Computed values

- ScP (P63/mmc): DFT-r2SCAN ρ 3.236 g/cm³, ⟨dNN⟩ 2.693 angstrom, a-axis length 3.736 angstrom, unit-cell edge length c 6.448 angstrom, average nearest-neighbor distance at the 6-coordinate P site 2.693 angstrom [experiment: ScP (Fm-3m): density 3.28 g/cm³ (X-ray)]
- Sr₂GeO₄ (Fddd), +1.6% uniaxial deformation along [100], cell otherwise fixed: DFT-r2SCAN ⟨dNN⟩ 1.980 angstrom, shortest O nearest-neighbour distance 1.775 angstrom, longest O–neighbour distance in the first coordination sphere 1.775 angstrom